{"compound": "wurtzite aluminum nitride", "system": "molybdenum-for-aluminum substitution, μ_tot(q = 0) = 3 μB, μ_tot(q = -1) = 4 μB, q = 0 in a metastable atomic configuration", "method": "HISS", "remark": "such values missed their lab check", "emission width at 0 K (electron capture at charge 0) [eV]": 0.51, "emission width at 0 K (hole capture at charge -1) [eV]": 0.51}
{"compound": "monoclinic hafnia", "space_group": "P21/c, no. 14", "system": "carbon-for-oxygen substitution paired with a tin-for-hafnium substitution, O site, CN = 3 (Hf), d_avg = 2.08 Å, M = 0 μB (q = +2), 1 μB (q = +1), metastable at q = +2", "method": "DD-r²SCAN", "remark": "a lower electronic state was found; one charge is never the lowest (negative U); such values missed their lab check", "emission width at 0 K (electron capture at charge +2) [eV]": 0.57}
{"compound": "ZnTe", "space_group": "F-43m", "system": "Sb on Zn's site, net spin 1 μB at charge +2 and 0 μB at charge +1", "method": "HSE06", "remark": "such values missed their lab check", "emission width at 0 K (electron capture at charge +2) [eV]": 0.14}
{"compound": "BN", "space_group": "F-43m", "system": "Zn on B's site, net spin 2 μB at charge +1 and 1 μB at charge 0", "method": "HSE06", "remark": "such values missed their lab check", "emission width at 0 K (electron capture at charge +1) [eV]": 0.47}
{"compound": "hafnon (hafnium orthosilicate)", "system": "lanthanum-for-hafnium substitution, total magnetic moment 1 μB for q = 0 and 0 μB for q = -1", "method": "DD-r²SCAN", "remark": "such values missed their lab check", "emission width at 0 K (electron capture at charge 0) [eV]": 0.64}
{"compound": "HfZrO4", "space_group": "Pc", "system": "Au on Hf's site, net spin 1 μB at charge -4 and 0 μB at charge -5, in a metastable form at charge -4", "method": "HISS", "remark": "one charge is never the lowest (negative U); it has rearranged away from the named sites; an unsure charge correction; the host also self-traps holes; such values missed their lab check", "emission width at 0 K (hole capture at charge -5) [eV]": 0.47}
{"compound": "hexagonal gallium(III) nitride", "system": "indium-for-gallium substitution paired with a vacant gallium site, μ_tot(q = -1) = 2 μB, μ_tot(q = -2) = 1 μB, q = -2 in a metastable atomic configuration", "method": "HISS", "remark": "such values missed their lab check", "emission width at 0 K (electron capture at charge -1) [eV]": 0.45, "emission width at 0 K (hole capture at charge -2) [eV]": 0.43}
{"compound": "cubic diamond (carbon)", "system": "silver on a lattice site, total magnetic moment 2 μB for q = -1 and 1 μB for q = -2", "method": "HSE06", "remark": "the spin is unsure; such values missed their lab check", "emission width at 0 K (electron capture at charge -1) [eV]": 0.15, "emission width at 0 K (hole capture at charge -2) [eV]": 0.16}
{"compound": "4H-silicon carbide", "space_group": "P63mc, no. 186", "system": "magnesium-for-silicon substitution paired with silicon on the carbon site, Si on h and C on k, m = 1 μB at charge +1, m = 0 μB at charge 0, q = 0 in a metastable configuration", "method": "r2SCAN", "remark": "it has rearranged away from the named sites; one charge is never the lowest (negative U); such values missed their lab check", "emission width at 0 K (electron capture at charge +1) [eV]": 0.37}
{"compound": "baddeleyite (zirconium dioxide)", "system": "niobium-for-zirconium substitution, total magnetic moment 1 μB for q = 0 and 2 μB for q = -1", "method": "r2SCAN", "remark": "the host also self-traps holes; such values missed their lab check", "emission width at 0 K (hole capture at charge -1) [eV]": 0.52}
{"compound": "rutile SnO2", "space_group": "P42/mnm", "system": "Mo on Sn's site, net spin 0 μB at charge +2 and 1 μB at charge +1", "method": "HSE06", "remark": "such values missed their lab check", "emission width at 0 K (electron capture at charge +2) [eV]": 0.50}
{"compound": "diamond cubic silicon", "space_group": "Fd-3m, no. 227", "system": "gold on a lattice site paired with bismuth on a lattice site, μ_tot(q = +1) = 3 μB, μ_tot(q = 0) = 2 μB, q = 0 in a metastable atomic configuration", "method": "DD-r²SCAN", "remark": "the spin is unsure; such values missed their lab check", "emission width at 0 K (electron capture at charge +1) [eV]": 0.08, "emission width at 0 K (hole capture at charge 0) [eV]": 0.08}
{"compound": "β-silicon nitride", "system": "technetium-for-silicon substitution, total magnetic moment 2 μB for q = -5 and 1 μB for q = -6", "method": "DD-r²SCAN", "remark": "an unsure charge correction; such values missed their lab check", "emission width at 0 K (hole capture at charge -6) [eV]": 0.54}
{"compound": "β-gallium(III) oxide", "space_group": "C2/m, no. 12", "system": "sulfur-for-oxygen substitution paired with a vacant gallium site, Ga site: 4-fold O coordination, mean distance 1.84 Å, O site: 3-fold Ga coordination, mean distance 1.87 Å, net moment 0 μB (q = +1) and 1 μB (q = 0)", "method": "DD-r²SCAN", "remark": "one charge is never the lowest (negative U); the same atoms are lower as another defect; a lower electronic state was found; it has rearranged away from the named sites; the host also self-traps holes; such values missed their lab check", "emission width at 0 K (hole capture at charge 0) [eV]": 0.56}
{"compound": "InGaZnO4", "space_group": "P2/m", "system": "N on O's site next to Si on Ga's site, with its cations ordered, on the O site with 2 Ga + 2 Zn neighbours at a mean 2.03 Å, net spin 1 μB at charge +1 and 0 μB at charge 0", "method": "DD-r²SCAN", "remark": "such values missed their lab check", "emission width at 0 K (hole capture at charge 0) [eV]": 0.45}
{"compound": "diamond-cubic germanium", "space_group": "Fd-3m, no. 227", "system": "palladium on a lattice site, total magnetic moment 1 μB for q = -1 and 0 μB for q = -2", "method": "HISS", "remark": "the spin is unsure; such values missed their lab check", "emission width at 0 K (electron capture at charge -1) [eV]": 0.07}